stannite-type Ag2ZnSnS4: calculated and measured properties

Lattice constant c
- calculated, r2SCAN: 12.2 Å
- calculated, HSE06: 12.22 Å
- calculated, PBEsol: 11.88 Å
- calculated, PBE: 12.17 Å
- measured: 10.829 Å (pirquitasite, stannite type)

Lattice constant a
- calculated, r2SCAN: 5.482 Å
- calculated, PBE: 5.564 Å
- calculated, PBEsol: 5.473 Å
- calculated, HSE06: 5.514 Å
- measured: 5.786 Å (pirquitasite, stannite type)